We ran DFT-LDA on the (100) facet of Cd5S4Se [I-4] (film thickness 9.3 Å) and found that its theoretical direct gap E_g,dir is 0.923 eV.
When Cs4SeSO6 [P3m1] is calculated with DFT (PBEsol), the average electron effective mass is 1.44 m₀.
We ran MACE-MPA-0 (machine-learned potential) on the (101) facet of VIr2 [I41/amd] (film thickness 7.4 Å) and found that its specific surface energy is 2.95 J/m2.
When the (010) surface of TiW3 [Immm] (6.6 Å film) is calculated with r2SCAN+SOC, the electronic DOS in a window of about ±0.2 eV centered on the Fermi energy is 1.074 states/eV per atom.
When Ga substituting for C in Cs2MgFeC6N6 [Fm-3m] (1 in 12) is calculated with r2SCAN meta-GGA, the theoretical widest gap in the density of states around E_F is 2.700 eV and the theoretical E_LUMO − E_HOMO is 0.933 eV.
We ran SG4 on a neutral vacancy on the Rh sublattice (VRh) (site 2 of 4) in Mg3LaRh8 [Cm] (pure-element reservoirs, 36-atom supercell) (remark: doubtful: it includes the strain energy of another functional's geometry) and found that its defect formation enthalpy ΔH_f is 1.52 eV.
When the (110) surface of ZrNbO4 [I41md] (4.8 Å film) is calculated with r2SCAN meta-GGA, the WF is 3.77 eV.
When Ti3Co [C2/m] is calculated with r2SCAN meta-GGA, the average volume per atom is 14.8 Å^3/atom.
We ran r2SCAN meta-GGA on the (101) facet of rutile-type IrO2 (film thickness 10.3 Å) and found that its specific surface energy is 2.00 J/m2.
We ran r2SCAN meta-GGA on Pd5CuIn4 [P4/mmm] and found that its electronic DOS in a window of about ±0.2 eV centered on the Fermi energy is 0.347 states/eV per atom.
When the (110) facet of Fr2Se [Fm-3m] (film thickness 11.9 Å) is calculated with HSEsol, the theoretical band gap E_g is 1.89 eV.
We ran DFT (PBEsol) on PdPt3Te7Se [P1] and found that its formation energy per atom is -0.30 eV/atom.
We ran r2SCAN meta-GGA on neutral antisite Co on the Rh sublattice (CoRh) in RuRhCo [I4mm] (27-atom simulation cell) and found that its average outward relaxation of the first-neighbor shell around the defect is -0.024 Å and its displacement d_max of the most displaced host atom is 0.031 Å.
We ran SevenNet-l3i5 (machine-learned potential) on WAgCu [I4mm] and found that its lowest ω_opt(Γ) (< 0 if imaginary) is 100.6 cm^-1.
When the (001) facet of ZrPtPd2 [Cmcm] (film thickness 4.6 Å) is calculated with r2SCAN meta-GGA, the specific surface energy is 1.73 J/m2.
When Pd6TeS5 [R32] is calculated with PET-OMAD-S (machine-learned potential) (remark: doubtful: the cell and its end members may not have kept one structure), the formation energy referenced to the P63/mmc phases of PdTe and PdS is 35.70 meV atom⁻¹.